Computed values

Calculations on a H_N center in monoclinic YAl3N4 (space group Cm, no. 8) (ordered alloy, Wyckoff position 2a, neighbors: 2 Al + 2 Y, mean distance 1.99 Å, optimal growth conditions for incorporation on this site, element-referenced chemical potentials H: -0.71 eV, N: -2.89 eV) with r2SCAN with HSE06 band edges (remark: the host itself is unstable; the chemical potentials are unsure; not checked against measurements) yield a defect formation energy of the +2 charge state for EF at the valence band edge of -4.02 eV, a defect formation energy of the +1 charge state for EF at the valence band edge of -2.02 eV, a defect formation energy of the 0 charge state for EF at the valence band edge of 0.54 eV, a defect formation energy of the -1 charge state for EF at the valence band edge of 4.48 eV, a defect formation energy of the -2 charge state for EF at the valence band edge of 8.75 eV and a formation energy (EF = Eg/2) of -0.31 eV.

With r2SCAN with HSE06 band edges, we obtain for an Al_B center in zinc-blende boron phosphide (under the most favourable growth conditions for the dopant, Δμ_Al = -0.79 eV and Δμ_B = -0.26 eV relative to the elemental phases) (remark: not checked against measurements) a defect formation energy of the 0 charge state for EF at the valence band edge of 2.61 eV and a formation energy (EF = Eg/2) of 2.61 eV.

Calculations on Ce on Zr's site in ZrO2 (space group P42/nmc) (in the growth that favours it most, with chemical potentials relative to the elements of -4.6 eV for Ce and -4.59 eV for Zr) with r2SCAN with HSE06 band edges (remark: not checked against measurements) yield a defect formation energy of the +2 charge state for EF at the valence band edge of -1.78 eV, a defect formation energy of the 0 charge state for EF at the valence band edge of 0.51 eV, a defect formation energy of the -1 charge state for EF at the valence band edge of 4.50 eV and a formation energy (EF = Eg/2) of 0.51 eV.

With r2SCAN with HSE06 band edges, we obtain for a P_O center in hexagonal lanthana (space group P-3m1, no. 164) (site 2d, CN = 4 La + 3 O, ⟨d⟩ = 2.60 Å, growth limit giving the lowest defect formation energy, μ − μ_element = -0.62 eV for P and -4.12 eV for O) (remark: not checked against measurements) a defect formation energy of the +4 charge state for EF at the valence band edge of -7.57 eV, a defect formation energy of the +3 charge state for EF at the valence band edge of -5.12 eV, a defect formation energy of the +1 charge state for EF at the valence band edge of 1.10 eV, a defect formation energy of the 0 charge state for EF at the valence band edge of 4.06 eV and a defect formation energy of the -1 charge state for EF at the valence band edge of 6.39 eV.

Calculations on a La_Hf center in triclinic HZO (space group P-1, no. 2) (chemically ordered alloy, growth conditions giving the lowest formation energy, Δμ(La) = -8.08 eV, Δμ(Hf) = -9.21 eV with respect to elemental La and Hf) with r2SCAN with HSE06 band edges (remark: not checked against measurements) yield a defect formation energy of the +1 charge state for EF at the valence band edge of 2.42 eV, a defect formation energy of the -1 charge state for EF at the valence band edge of 3.96 eV and a formation energy (EF = Eg/2) of 1.27 eV.

Calculations on As on N's site in GaAl7N8 (space group Cm) (an ordered alloy, on the 2a site with 3 Al + 1 Ga neighbours at a mean 1.91 Å, in the growth that favours it most, with chemical potentials relative to the elements of -0.9 eV for As and -1.3 eV for N) with r2SCAN with HSE06 band edges + a polaron self-interaction correction (remark: not checked against measurements) yield a defect formation energy of the +1 charge state for EF at the valence band edge of 3.66 eV.

With hybrid DFT (HSE06), we obtain for a Pt_C center in cubic carbon (space group Fd-3m, no. 227) (each chemical potential set to the energy per atom of the pure element) (remark: not converged with the cell's size; a hybrid suits this metal reservoir poorly; not checked against measurements) a defect formation energy of the -1 charge state for EF at the valence band edge of 16.55 eV.

With r2SCAN+rVV10 with HSE06 band edges, we obtain for a Pt_B center in h-boron nitride (under the most favourable growth conditions for the dopant, Δμ_Pt = 0 eV and Δμ_B = -1.77 eV relative to the elemental phases) (remark: not converged with the cell's size; an unsure finite-size correction; not checked against measurements) a defect formation energy of the +2 charge state for EF at the valence band edge of 5.72 eV and a defect formation energy of the -3 charge state for EF at the valence band edge of 20.03 eV.